Computed values

crystal & symmetry & system & method & remark & result \\
\hline
Y5CuGa4 & P4/mmm & (101) surface, 3.4 Å film & HISS & - & theoretical energy band gap 0.00 eV \\
Hf2Sn & - & slab model of the (001) surface, slab thickness of about 14 Å & TM & - & density of states within about 0.2 eV of the Fermi energy 1.168 states/eV per atom \\
La9AlSn2 & P4/mmm & neutral Al-on-Sn antisite defect, 24-atom host supercell & PBEsol & - & density of states within about 0.4 eV of the Fermi energy 1.172 states/eV per atom \\
A15 V3Co & - & Al incorporated on the vanadium sublattice, 1 out of 24 & PBEsol & - & density of states within about 0.4 eV of the Fermi energy 0.973 states/eV per atom \\
TaFeGe & P-62m & - & PBEsol & - & single-crystal elastic constant C33 347.4 GPa; single-crystal elastic constant C44 127.0 GPa; isotropic Poisson ratio (VRH) 0.305; longitudinal wave velocity of the polycrystalline aggregate 5.509 km s⁻¹; shear sound speed (polycrystalline) 2.920 km s⁻¹; θD^el 405.9 K \\
Rb2O (rubidium oxide) & - & slab model of the (10-10) surface, slab thickness of about 14 Å & PBEsol & - & ionization potential (IP) 1.71 eV \\
GeO & Pca21 & sheet, 1 layer & r²SCAN+rVV10 & - & mean nearest-neighbor separation 1.921 angstrom; out-of-plane distance between the outermost atoms 2.310 angstrom; a 4.736 angstrom; b lattice parameter 5.132 angstrom \\
(11-20)-oriented RuNiCu2 surface & R3m & thickness t = 6.4 Å & HSE03 & - & spin polarisation in the vicinity of the Fermi level -20.32 %; largest local magnetic moment (spin contribution) 1.180 μB \\
(1 0 0)-oriented GeSiC2 surface & Ama2 & thickness t = 5.3 Å & r²SCAN+SOC & - & theoretical lowest direct bandgap 0.394 eV \\
Nb2MoSi2 & P4/mbm & neutral Nb-on-Mo antisite defect, 30-atom host supercell & PBEsol & - & density of states within about 0.4 eV of the Fermi energy 0.620 states/eV per atom \\
(10-11)-oriented KRuO3 surface & R-3m & thickness t = 17.9 Å & r2SCAN & - & density of states within about 0.2 eV of the Fermi energy 0.463 states/eV per atom \\
KNa2NiO2 & I4/mmm & neutral K monovacancy, 30-atom host supercell & LDA & - & density of states within about 0.4 eV of the Fermi energy 0.462 states/eV per atom; spin polarisation in the vicinity of the Fermi level -97.21 %; total magnetic moment per cell 6 μB; largest local magnetic moment (spin contribution) 0.871 μB \\
Ga7P3AsSb3 & Cm & neutral Ga vacancy (site 1 of 7), 42-atom cell, from the pure elements & MACE-MPA-0 (machine-learned potential) & - & E_form 1.18 eV \\
α-zinc orthovanadate & - & - & HSE06 & doubtful: it includes the strain energy of another functional's geometry & formation energy per atom -2.02 eV atom⁻¹ \\
Mg3Zr & P6_3/mmc & neutral Zr monovacancy, 24-site supercell, μ_Zr at the Zr-rich limit & SevenNet-l3i5 (machine-learned potential) & - & E_form 0.42 eV \\
IrCoCuSi & F-43m & Pd incorporated on the Cu sublattice, 1 out of 8 & rMS-RPBEl & - & density of states within about 0.4 eV of the Fermi energy 0.646 states/eV per atom \\